Formula & Space group & Theory & Volume [Å³/atom] \\
\hline
Sn3S2Se4 & P3m1 & rVV10 & 25.9 \\